compound  system  functional  result
beta-Ga2O3  pair made of a F-for-O substitution and a missing O atom (F_O–V_O), charge +1, on the O site with 3 Ga at 1.84 to 1.94 Å, atom: Ga with 2 O at 1.87 to 1.89 Å, 1 F at 2.05 Å and 1 Ga at 2.49 Å, 1.5 Å from the defect  r2SCAN  ground-state Bader charge of Ga 1.22 e; Δq_Bader(Ga) relative to the pristine bulk -0.69 e
GaN  pair made of a F-for-N substitution and a P-for-N substitution (F_N–P_N), charge state +2  r2SCAN  q_Bader(Ga) for one atom 1.5 Å from the defect center 1.41 e; q_Bader(Ga) for one atom 2.4 Å from the defect center 1.47 e; ⟨q_Bader⟩ over 2 Ga atoms at 2.7 Å from the defect centre 1.62 e; ⟨q_Bader⟩ over 2 Ga atoms at 3.4 Å from the defect centre 1.46 e; ⟨q_Bader⟩ over 2 N atoms at 3.5 Å from the defect centre -1.60 e; q_Bader(Ga) for one atom 3.6 Å from the defect center 1.63 e